Computed values

Fd-3m NdPt2(110) on Fm-3m NbN(100) / r²SCAN+rVV10 / W_sep: 2.23 J m⁻² / minimum atom–atom distance between film and substrate: 2.20 Å / work function difference (NdPt2 minus NbN): 0.77 eV